Task: estimate the r²SCAN result for Bi6ZnO16S2 in C2.
Answer: highest linear electro-optical (Pockels) coefficient 2.44 pm/V, largest EO figure of merit n³r 23.6 pm/V and max. EO figure of merit n³r/εr (εr parallel to the field) 0.96 pm/V

Q: What does r²SCAN give for TlZnPO4 in P21?
A: The highest linear electro-optical (Pockels) coefficient is 1.91 pm/V, the largest EO figure of merit n³r is 11.4 pm/V and the max. EO figure of merit n³r/εr (εr parallel to the field) is 0.85 pm/V.

Task: estimate the r²SCAN result for behoite (BeO2H2).
Answer: highest linear electro-optical (Pockels) coefficient 0.66 pm/V, largest EO figure of merit n³r 2.48 pm/V and max. EO figure of merit n³r/εr (εr parallel to the field) 0.53 pm/V

Q: What does r²SCAN give for CdCuAgSiS4 in I-4?
A: The highest linear electro-optical (Pockels) coefficient is 1.85 pm/V, the largest EO figure of merit n³r is 30.3 pm/V and the max. EO figure of merit n³r/εr (εr parallel to the field) is 3.24 pm/V.